DFT results

compound & space group & system & method & vacuum work function [eV] \\
\hline
AlGa2Sc (111) surface & #123 & - & r2SCAN meta-GGA & 4.32 \\
Cu2YSi2 (102) surface & #139 & - & r2SCAN meta-GGA & 3.62 \\
TaTi3Li8N8 (0001) surface & #164 & - & r2SCAN meta-GGA & 2.66 \\
CaGe2As2 (01-18) surface & #166 & - & r²SCAN+rVV10 & 3.95 \\
SnZnRu4Ta2 (11-23) surface & #166 & - & r2SCAN meta-GGA & 4.23 \\
CuB3S4 (001) surface & #12 & - & r2SCAN meta-GGA & 4.78 \\
Zr2BAs & P63/mmc & (10-10) surface & r2SCAN meta-GGA & 4.59 \\
Be3Ru (114) surface & #139 & - & r2SCAN meta-GGA & 4.44 \\
Ir2CaP2 (105) surface & #139 & - & r2SCAN meta-GGA & 3.61 \\
Ti5Si3C & P63/mcm & (10-12) surface & r2SCAN meta-GGA & 4.05 \\
Mo2Ti (01-12) surface & #164 & - & r²SCAN+rVV10 & 4.12 \\
Pd2InSb & P4/mmm & (101) surface & DFT (PBEsol) & 4.45 \\